{"compound": "amorphous Ga-Zn oxide (Ga:Zn = 1:2)", "system": "Zn atom (with a share of the trapped electrons; neighbours O at 1.96, 2.06 and 2.15 Å; nearest metal Ga at 2.43 Å; 6.21 Å from the defect) at interstitial H (charge -1; as a hydroxyl; nearest metals Ga at 2.3 Å, Zn at 2.4 Å, Zn at 2.6 Å, Zn at 2.7 Å and Zn at 3.0 Å)", "method": "r2SCAN meta-GGA", "remark": "not checked against measurements; a learned potential made the glass; metals trap two of the electrons, and in HSE06 such forms are almost never as stable as charge +1; includes a lasting rearrangement of the glass; without the cell's charged background, about 0.2 eV higher per unit of positive charge; with the core hole its sign may differ", "Zn 1s binding energy shift without final-state effects, relative to the Zn average in the defect-free film [eV]": 0.16, "initial-state zinc 1s core-electron binding energy minus that of the same atom without the defect [eV]": 0.36}
{"compound": "a-In–Ga–Zn–O with cation ratio In:Ga:Zn = 1:3:2", "system": "Zn atom (bonded to 4 O; 3.90 Å from the defect) at interstitial H (charge +1; as a hydroxyl; nearest metals Ga at 2.3 Å, Ga at 2.4 Å, Zn at 2.5 Å, Zn at 2.9 Å and Ga at 3.1 Å)", "method": "r2SCAN meta-GGA", "remark": "not checked against measurements; a learned potential made the glass; includes a lasting rearrangement of the glass; without the cell's charged background, about 0.2 eV higher per unit of positive charge; with the core hole its sign may differ", "Zn 1s binding energy shift without final-state effects, relative to the Zn average in the defect-free film [eV]": -0.12, "initial-state zinc 1s core-electron binding energy minus that of the same atom without the defect [eV]": 0.01}
{"compound": "a-InZnO (In:Zn = 1:3)", "system": "Zn atom (neighbours O at 1.91, 1.98 and 2.06 Å; H at 1.65 Å; nearest metal Zn at 2.69 Å; 1.65 Å from the defect) at an O vacancy holding one H (charge +1; as H on metal; the missing O was bonded to 1 In and 3 Zn; nearest metals Zn at 2.0 Å, Zn at 2.1 Å, In at 2.4 Å, Zn at 2.8 Å and Zn at 3.4 Å)", "method": "r2SCAN meta-GGA", "remark": "not checked against measurements; a learned potential made the glass; without the cell's charged background, about 0.2 eV higher per unit of positive charge; with the core hole its sign may differ", "Zn 1s binding energy shift without final-state effects, relative to the Zn average in the defect-free film [eV]": 0.95, "initial-state zinc 1s core-electron binding energy minus that of the same atom without the defect [eV]": 0.56}
{"compound": "a-In–Ga–Zn–O with cation ratio In:Ga:Zn = 2:1:3", "system": "Zn atom (bonded to 4 O; 2.57 Å from the defect) at an O vacancy holding two H (charge +2; as one H on metal and a hydroxyl; the missing O was bonded to 2 In and 2 Zn; nearest metals In at 2.1 Å, In at 2.2 Å, Zn at 2.6 Å, Zn at 3.1 Å and Zn at 3.2 Å)", "method": "r2SCAN meta-GGA", "remark": "not checked against measurements; a learned potential made the glass; without the cell's charged background, about 0.2 eV higher per unit of positive charge; with the core hole its sign may differ", "Zn 1s binding energy shift without final-state effects, relative to the Zn average in the defect-free film [eV]": 0.66, "initial-state zinc 1s core-electron binding energy minus that of the same atom without the defect [eV]": 0.44}
{"compound": "a-InZnO (In:Zn = 1:2)", "system": "Zn atom (neighbours O at 1.98, 2.01 and 2.02 Å; H at 1.63 Å; nearest metal Zn at 2.68 Å; 1.63 Å from the defect) at an O vacancy holding one H (charge +1; as H on metal; the missing O was bonded to 3 Zn; nearest metals Zn at 1.7 Å, Zn at 1.8 Å, Zn at 2.7 Å, Zn at 2.9 Å and Zn at 3.2 Å)", "method": "r2SCAN meta-GGA", "remark": "not checked against measurements; a learned potential made the glass; without the cell's charged background, about 0.2 eV higher per unit of positive charge; with the core hole its sign may differ", "Zn 1s binding energy shift without final-state effects, relative to the Zn average in the defect-free film [eV]": 1.03, "initial-state zinc 1s core-electron binding energy minus that of the same atom without the defect [eV]": 0.86}
{"compound": "a-InZnO (In:Zn = 5:1)", "system": "Zn atom (bonded to 4 O; 3.24 Å from the defect) at interstitial H (charge +1; as a hydroxyl; nearest metals In at 2.5 Å, In at 2.6 Å, In at 2.7 Å, In at 2.8 Å and In at 3.2 Å)", "method": "r2SCAN meta-GGA", "remark": "not checked against measurements; a learned potential made the glass; without the cell's charged background, about 0.2 eV higher per unit of positive charge; with the core hole its sign may differ", "Zn 1s binding energy shift without final-state effects, relative to the Zn average in the defect-free film [eV]": 0.14, "initial-state zinc 1s core-electron binding energy minus that of the same atom without the defect [eV]": 0.12}
{"compound": "a-InZnO (In:Zn = 1:5)", "system": "Zn atom (bonded to 4 O; 3.93 Å from the defect) at an O vacancy (charge 0; the missing O was bonded to 1 In and 3 Zn; nearest metals Zn at 1.3 Å, Zn at 1.5 Å, Zn at 2.1 Å, In at 2.6 Å and In at 3.4 Å)", "method": "r2SCAN meta-GGA", "remark": "not checked against measurements; a learned potential made the glass; includes a lasting rearrangement of the glass; with the core hole its sign may differ", "Zn 1s binding energy shift without final-state effects, relative to the Zn average in the defect-free film [eV]": -0.40, "initial-state zinc 1s core-electron binding energy minus that of the same atom without the defect [eV]": -0.26}
{"compound": "a-GaZnO (Ga:Zn = 5:1)", "system": "Zn atom (bonded to 4 O; 3.67 Å from the defect) at interstitial H (charge -1; as H on metal; nearest metals Ga at 1.6 Å, Zn at 1.9 Å, Ga at 3.0 Å, Ga at 3.2 Å and Ga at 3.2 Å)", "method": "r2SCAN meta-GGA", "remark": "not checked against measurements; a learned potential made the glass; usually not the lowest form at this charge; without the cell's charged background, about 0.2 eV higher per unit of positive charge; with the core hole its sign may differ", "Zn 1s binding energy shift without final-state effects, relative to the Zn average in the defect-free film [eV]": 0.42, "initial-state zinc 1s core-electron binding energy minus that of the same atom without the defect [eV]": -0.01}
{"compound": "amorphous In-Ga-Zn oxide (In:Ga:Zn = 1:1:2)", "system": "Zn atom (bonded to 4 O; 3.67 Å from the defect) at interstitial H (charge +1; as a hydroxyl; nearest metals Zn at 2.3 Å, Zn at 2.4 Å, Ga at 2.8 Å, Zn at 3.1 Å and Ga at 3.2 Å)", "method": "r2SCAN meta-GGA", "remark": "not checked against measurements; a learned potential made the glass; without the cell's charged background, about 0.2 eV higher per unit of positive charge; with the core hole its sign may differ", "Zn 1s binding energy shift without final-state effects, relative to the Zn average in the defect-free film [eV]": 0.42, "initial-state zinc 1s core-electron binding energy minus that of the same atom without the defect [eV]": 0.31}
{"compound": "a-GaZnO (Ga:Zn = 1:1)", "system": "Zn atom (neighbours O at 1.86, 1.90, 1.99 and 2.21 Å; nearest metal Zn at 2.68 Å; 2.4 Å from the defect) at interstitial H (charge +1; as a hydroxyl; nearest metals Zn at 2.4 Å, Zn at 2.4 Å, Zn at 2.4 Å, Zn at 2.7 Å and Ga at 2.7 Å)", "method": "r2SCAN meta-GGA", "remark": "not checked against measurements; a learned potential made the glass; without the cell's charged background, about 0.2 eV higher per unit of positive charge; with the core hole its sign may differ", "Zn 1s binding energy shift without final-state effects, relative to the Zn average in the defect-free film [eV]": 0.26, "initial-state zinc 1s core-electron binding energy minus that of the same atom without the defect [eV]": 0.58}
{"compound": "a-In–Ga–Zn–O with cation ratio In:Ga:Zn = 2:1:2", "system": "Zn atom (neighbours O at 1.90, 1.95, 2.00 and 2.02 Å; nearest metal Zn at 3.06 Å; 2.7 Å from the defect) at an O vacancy (charge +2; the missing O was bonded to 1 In, 1 Ga and 1 Zn; nearest metals Zn at 2.7 Å, Zn at 2.7 Å, Ga at 2.8 Å, In at 3.1 Å and Ga at 3.6 Å)", "method": "r2SCAN meta-GGA", "remark": "not checked against measurements; a learned potential made the glass; includes a lasting rearrangement of the glass; without the cell's charged background, about 0.2 eV higher per unit of positive charge; with the core hole its sign may differ", "Zn 1s binding energy shift without final-state effects, relative to the Zn average in the defect-free film [eV]": 0.06, "initial-state zinc 1s core-electron binding energy minus that of the same atom without the defect [eV]": -0.68}
{"compound": "a-In–Ga–Zn–O with cation ratio In:Ga:Zn = 1:1:4", "system": "Zn atom (bonded to 5 O; 3.77 Å from the defect) at an O vacancy with one H 3.4 Å away (charge -1; as H on metal; the missing O was bonded to 1 Ga and 2 Zn; the metals nearest to the vacant site are Zn at 1.6 Å, Zn at 1.7 Å, Zn at 2.1 Å, Zn at 2.2 Å and Zn at 3.3 Å)", "method": "r2SCAN meta-GGA", "remark": "not checked against measurements; a learned potential made the glass; it may ionize in a larger cell; metals trap two of the electrons, and in HSE06 such forms are almost never as stable as charge +1; includes a lasting rearrangement of the glass; without the cell's charged background, about 0.2 eV higher per unit of positive charge; with the core hole its sign may differ", "Zn 1s binding energy shift without final-state effects, relative to the Zn average in the defect-free film [eV]": -0.28, "initial-state zinc 1s core-electron binding energy minus that of the same atom without the defect [eV]": 0.01}
{"compound": "amorphous In-Ga-Zn oxide (In:Ga:Zn = 1:3:6)", "system": "Zn atom (bonded to 4 O; 3.66 Å from the defect) at an O vacancy holding one H (charge -1; as H on metal; the missing O was bonded to 1 Ga and 3 Zn; nearest metals Zn at 1.5 Å, Ga at 1.7 Å, Zn at 2.0 Å, Zn at 2.3 Å and Ga at 3.4 Å)", "method": "r2SCAN meta-GGA", "remark": "not checked against measurements; a learned potential made the glass; metals trap two of the electrons, and in HSE06 such forms are almost never as stable as charge +1; without the cell's charged background, about 0.2 eV higher per unit of positive charge; with the core hole its sign may differ", "Zn 1s binding energy shift without final-state effects, relative to the Zn average in the defect-free film [eV]": -0.22, "initial-state zinc 1s core-electron binding energy minus that of the same atom without the defect [eV]": -0.23}
{"compound": "a-In–Ga–Zn–O with cation ratio In:Ga:Zn = 10:1:1", "system": "Zn atom (bonded to 4 O; 2.88 Å from the defect) at interstitial H (charge -1; as H on metal; nearest metals In at 1.8 Å, In at 2.8 Å, Zn at 2.9 Å, Ga at 3.2 Å and In at 3.2 Å)", "method": "r2SCAN meta-GGA", "remark": "not checked against measurements; a learned potential made the glass; usually not the lowest form at this charge; includes a lasting rearrangement of the glass; without the cell's charged background, about 0.2 eV higher per unit of positive charge; with the core hole its sign may differ", "Zn 1s binding energy shift without final-state effects, relative to the Zn average in the defect-free film [eV]": 0.23, "initial-state zinc 1s core-electron binding energy minus that of the same atom without the defect [eV]": -0.12}
{"compound": "a-In–Ga–Zn–O with cation ratio In:Ga:Zn = 5:1:6", "system": "Zn atom (bonded to 4 O; 3.90 Å from the defect) at an O vacancy with one H 3.3 Å away (charge -1; as H on metal; the missing O was bonded to 2 In and 2 Zn; the metals nearest to the vacant site are In at 1.6 Å, Zn at 1.8 Å, Zn at 2.0 Å, Zn at 2.3 Å and Zn at 3.6 Å)", "method": "r2SCAN meta-GGA", "remark": "not checked against measurements; a learned potential made the glass; it may ionize in a larger cell; metals trap two of the electrons, and in HSE06 such forms are almost never as stable as charge +1; without the cell's charged background, about 0.2 eV higher per unit of positive charge; with the core hole its sign may differ", "Zn 1s binding energy shift without final-state effects, relative to the Zn average in the defect-free film [eV]": -0.22, "initial-state zinc 1s core-electron binding energy minus that of the same atom without the defect [eV]": 0.09}
{"compound": "amorphous Ga-Zn oxide (Ga:Zn = 1:5)", "system": "Zn atom (bonded to 5 O; 3.12 Å from the defect) at an O vacancy (charge 0; the missing O was bonded to 4 Zn; nearest metals Zn at 1.6 Å, Zn at 1.7 Å, Zn at 1.9 Å, Zn at 2.4 Å and Zn at 3.1 Å)", "method": "r2SCAN meta-GGA", "remark": "not checked against measurements; a learned potential made the glass; with the core hole its sign may differ", "Zn 1s binding energy shift without final-state effects, relative to the Zn average in the defect-free film [eV]": -0.28, "initial-state zinc 1s core-electron binding energy minus that of the same atom without the defect [eV]": -0.08}
{"compound": "a-InGaZnO₄ (cooling rate 270 K/ps)", "system": "Zn atom (neighbours O at 2.00, 2.01 and 2.02 Å; H at 1.68 Å; nearest metal Zn at 3.05 Å; 1.68 Å from the defect) at two interstitial H from a split H2 (charge 0; as one H on metal and a hydroxyl; the metals nearest to either H are Zn at 1.7 Å, In at 2.1 Å, Zn at 2.5 Å, Zn at 2.5 Å and In at 2.7 Å)", "method": "r2SCAN meta-GGA", "remark": "not checked against measurements; a learned potential made the glass; with the core hole its sign may differ", "Zn 1s binding energy shift without final-state effects, relative to the Zn average in the defect-free film [eV]": 0.35, "initial-state zinc 1s core-electron binding energy minus that of the same atom without the defect [eV]": 0.01}
{"compound": "a-GaZnO (Ga:Zn = 2:1)", "system": "Zn atom (bonded to 4 O; 3.85 Å from the defect) at an O vacancy with one H 3.0 Å away (charge -1; as H on metal; the missing O was bonded to 2 Ga and 2 Zn; the metals nearest to the vacant site are Ga at 1.1 Å, Ga at 1.7 Å, Zn at 2.5 Å, Ga at 3.2 Å and Zn at 3.4 Å)", "method": "r2SCAN meta-GGA", "remark": "not checked against measurements; a learned potential made the glass; metals trap two of the electrons; includes a lasting rearrangement of the glass; without the cell's charged background, about 0.2 eV higher per unit of positive charge; with the core hole its sign may differ", "Zn 1s binding energy shift without final-state effects, relative to the Zn average in the defect-free film [eV]": 0.01, "initial-state zinc 1s core-electron binding energy minus that of the same atom without the defect [eV]": 0.10}
{"compound": "a-InZnO (In:Zn = 1:1)", "system": "Zn atom (bonded to 4 O; 3.08 Å from the defect) at interstitial H (charge -1; as H on metal; nearest metals Zn at 1.6 Å, In at 2.0 Å, Zn at 2.4 Å, Zn at 2.7 Å and Zn at 3.1 Å)", "method": "r2SCAN meta-GGA", "remark": "not checked against measurements; a learned potential made the glass; usually not the lowest form at this charge; includes a lasting rearrangement of the glass; without the cell's charged background, about 0.2 eV higher per unit of positive charge; with the core hole its sign may differ", "Zn 1s binding energy shift without final-state effects, relative to the Zn average in the defect-free film [eV]": 0.14, "initial-state zinc 1s core-electron binding energy minus that of the same atom without the defect [eV]": -0.01}
{"compound": "amorphous In-Ga-Zn oxide (In:Ga:Zn = 3:1:1)", "system": "Zn atom (bonded to 4 O; 2.90 Å from the defect) at an O vacancy (charge +2; the missing O was bonded to 3 In and 1 Zn; nearest metals In at 2.2 Å, In at 2.4 Å, Zn at 2.7 Å, In at 2.7 Å and Zn at 2.9 Å)", "method": "r2SCAN meta-GGA", "remark": "not checked against measurements; a learned potential made the glass; without the cell's charged background, about 0.2 eV higher per unit of positive charge; with the core hole its sign may differ", "Zn 1s binding energy shift without final-state effects, relative to the Zn average in the defect-free film [eV]": 0.19, "initial-state zinc 1s core-electron binding energy minus that of the same atom without the defect [eV]": 0.05}
{"compound": "a-In–Ga–Zn–O with cation ratio In:Ga:Zn = 5:1:3", "system": "Zn atom (bonded to 4 O; 3.71 Å from the defect) at an O vacancy with one H 2.4 Å away (charge -1; as H on metal; the missing O was bonded to 2 In, 1 Ga and 1 Zn; the metals nearest to the vacant site are In at 1.5 Å, In at 1.8 Å, Zn at 2.6 Å, Ga at 2.9 Å and Zn at 3.7 Å)", "method": "r2SCAN meta-GGA", "remark": "not checked against measurements; a learned potential made the glass; it may ionize in a larger cell; metals trap two of the electrons, and in HSE06 such forms are almost never as stable as charge +1; without the cell's charged background, about 0.2 eV higher per unit of positive charge; with the core hole its sign may differ", "Zn 1s binding energy shift without final-state effects, relative to the Zn average in the defect-free film [eV]": -0.10, "initial-state zinc 1s core-electron binding energy minus that of the same atom without the defect [eV]": -0.19}
{"compound": "a-InZnO (In:Zn = 2:1)", "system": "Zn atom (bonded to 5 O; 3.43 Å from the defect) at an O vacancy (charge +2; the missing O was bonded to 3 In; nearest metals In at 1.9 Å, In at 2.2 Å, In at 2.5 Å, In at 3.0 Å and In at 3.2 Å)", "method": "r2SCAN meta-GGA", "remark": "not checked against measurements; a learned potential made the glass; without the cell's charged background, about 0.2 eV higher per unit of positive charge; with the core hole its sign may differ", "Zn 1s binding energy shift without final-state effects, relative to the Zn average in the defect-free film [eV]": 0.22, "initial-state zinc 1s core-electron binding energy minus that of the same atom without the defect [eV]": 0.12}
{"compound": "a-In–Ga–Zn–O with cation ratio In:Ga:Zn = 3:2:1", "system": "Zn atom (bonded to 4 O; 2.57 Å from the defect) at an O vacancy (charge +2; the missing O was bonded to 1 In, 1 Ga and 1 Zn; nearest metals Ga at 2.2 Å, In at 2.5 Å, Zn at 2.6 Å, In at 3.1 Å and Ga at 3.5 Å)", "method": "r2SCAN meta-GGA", "remark": "not checked against measurements; a learned potential made the glass; without the cell's charged background, about 0.2 eV higher per unit of positive charge; with the core hole its sign may differ", "Zn 1s binding energy shift without final-state effects, relative to the Zn average in the defect-free film [eV]": 0.60, "initial-state zinc 1s core-electron binding energy minus that of the same atom without the defect [eV]": 0.44}
{"compound": "a-In–Ga–Zn–O with cation ratio In:Ga:Zn = 1:4:1", "system": "Zn atom (bonded to 5 O; 3.92 Å from the defect) at an O vacancy holding one H (charge -1; as H on metal; the missing O was bonded to 1 In, 2 Ga and 1 Zn; nearest metals Ga at 1.7 Å, Zn at 2.1 Å, In at 2.3 Å, Ga at 2.6 Å and Ga at 3.4 Å)", "method": "r2SCAN meta-GGA", "remark": "not checked against measurements; a learned potential made the glass; metals trap two of the electrons, and in HSE06 such forms are almost never as stable as charge +1; includes a lasting rearrangement of the glass; without the cell's charged background, about 0.2 eV higher per unit of positive charge; with the core hole its sign may differ", "Zn 1s binding energy shift without final-state effects, relative to the Zn average in the defect-free film [eV]": -0.20, "initial-state zinc 1s core-electron binding energy minus that of the same atom without the defect [eV]": 0.01}